First-principles data

The neutral point defect V_Al (site 2 of 3) in GaAl3O6 [#8] (supercell of 30 atoms) was studied in DFT-r2SCAN, where its mean outward shift of the defect site's first shell of neighbours equals 0.086 Å and its largest shift of a host atom equals 0.150 Å. Al2CuCo [#123] was studied in DFT-PBE, where its bulk modulus equals 142 GPa. Within r2SCAN+rVV10, SnCaLi [#187] is found to have a density of states within about 0.4 eV of the Fermi level of 0.427 states/eV per atom. Within DFT-r2SCAN, the (100) surface of WMo5 [C2/m] (15.4 Å film) is found to have a surface energy of 3.14 J/m². The (10-11) surface of SiC2 [#164] (film thickness 11.9 Å) was studied in rev-vdW-DF2 (remark: doubtful: it includes the strain energy of another functional's geometry), where its surface energy equals 2.36 J/m². The point defect C_P (site 1 of 2) in In2AsP [#115] (sublattice concentration 1/6) was studied in DFT-PBEsol, where its lattice constant a equals 4.175 Å, its lattice constant c equals 17.76 Å, its mean distance from the doped site to its 4 nearest neighbours equals 2.219 Å and its change in volume per atom equals -3.639 %. ZrSi4GeN8 [I-4] was studied in GFN1-xTB (tight binding) (remark: doubtful), where its hole mass (harmonic mean over directions) equals 7.675 m_e. Within DFT (LDA), the (11-20) surface of Al2Ti4CN [#164] (film thickness 7.6 Å) (remark: doubtful: it includes the strain energy of another functional's geometry) is found to have a surface energy of 2.68 J/m². A thin (11-20)-oriented layer of CuCo (thickness ≈ 7 Å, Ni substituted for the outermost Co) was studied in DFT-PBEsol, where its mean distance to the nearest neighbour equals 2.374 Å, its height between the outermost atoms equals 6.098 Å and its distance from a replaced site to the nearest atom of the rest of the film equals 2.322 Å. PdPtSi2 [#11] was studied in PET-OMat-S (machine-learned potential) (remark: without LO-TO splitting), where its highest zone-center phonon frequency equals 386 cm⁻¹. Within DFT (LDA), the neutral point defect V_Cd in greenockite (CdS) (supercell of 36 atoms, under sulfur-rich conditions) (remark: doubtful: it includes the strain energy of another functional's geometry) is found to have a formation energy of 3.00 eV. Within DFT-r2SCAN, a neutral Te vacancy (next to 3 Cd and 1 Hg) in CdHgTe2 [P3m1] (36-atom cell) is found to have a computed widest gap near the Fermi level of 0.598 eV and a computed gap between filled and empty levels of 0.598 eV. Within PBE+D3(BJ), the (1 0 0) surface of InGa2AsSb2 [#119] (film thickness 11.0 Å) is found to have a work function of 4.39 eV. Within DFT (LDA), a two-dimensional crystal of SnTaSe4 [#10] (thickness of 2 layers) is found to have a density of states within about 0.2 eV of the Fermi level of 0.413 states/eV per atom. The (1 0 0) surface of GeO2 [#96] (film thickness 10.0 Å) was studied in DFT-HSE06, where its electron affinity equals 4.67 eV. Within DFT-PBE, Pd2GeSi [P21/m] (remark: doubtful: it includes the strain energy of another functional's geometry) is found to have a formation energy of -0.48 eV per atom.